crystal; case; theory; remark; Fermi contact coupling A_iso of ¹⁷O [MHz]; smallest-magnitude ¹⁷O A-tensor principal component [MHz]; ¹⁷O hyperfine principal value (intermediate in magnitude) [MHz]; ¹⁷O hyperfine coupling Azz (largest-magnitude principal value) [MHz]
amorphous InGaZnO₄; "O atom (neighbours Zn at 2.07 Å (which has 4 O), In at 2.10 Å (5 O), In at 2.18 Å (5 O), In at 2.32 Å (4 O); 2.56 Å from the defect) at an O vacancy (charge +1; the missing O was bonded to 2 In, 1 Ga and 1 Zn; nearest metals Zn at 2.2 Å, In at 2.3 Å, In at 2.3 Å, Ga at 2.5 Å and Zn at 3.3 Å)"; HSE06 on r2SCAN geometries; "not checked against measurements; a learned potential made the glass; the structure isn't a minimum in HSE06; it may ionize in a larger cell; this form is never the stable one in HSE06"; -100; -89.0; -89.0; -121